Computed values

Al3 Cu1 Pd4 (P4/mmm, #123), (110) facet, film thickness 8.6 Å; r2SCAN; work function φ 4.74 eV
Ag2 Al1 Y1 (Fm-3m, #225), (110) facet, film thickness 11.9 Å; r2SCAN+rVV10; work function φ 3.71 eV
Ag2 Pt3, slab cut parallel to the (0001) plane, approximately 12 Å thick, with Ni on the outermost Pt sites; HSE12s (remark: doubtful: the run may have ended in a false, metastable or unconverged electronic or spin state); work function φ 4.05 eV
Ag1 W1 (Cmme, #67), (110) facet, film thickness 10.3 Å; WC; work function φ 4.46 eV
C1 Cr2 Pd2, slab cut parallel to the (10-11) plane, approximately 7 Å thick, indexed in the ordered unit cell, with Fe on the outermost Cr sites; PBEsol; work function φ 4.80 eV
Cr8 W1 (I4/mmm, #139), (110) facet, film thickness 18.2 Å; PBEsol; work function φ 4.87 eV
Ir1 K1 Se2 (R-3m, #166), (11-20) facet, film thickness 5.8 Å; r2SCAN+SOC; work function φ 3.47 eV
Ca1 Si4 Sr1 (I-4m2, #119), (100) facet, film thickness 6.5 Å; r2SCAN; work function φ 3.54 eV
Hf3 In1 Ti1 (Cmcm, #63), (010) facet, film thickness 11.3 Å; PBEsol; work function φ 4.24 eV
Mg2 Ni1 O3 (P-3m1, #164), (11-20) facet, film thickness 7.5 Å; PBEsol; work function φ 3.65 eV
Mo2 Ta1 (P4/mmm, #123), (110) facet, film thickness 6.7 Å; PBEsol; work function φ 4.72 eV
B2 Ca1 Rh2 (Fddd, #70), (010) facet, film thickness 6.9 Å; rMS-RPBEl; work function φ 3.95 eV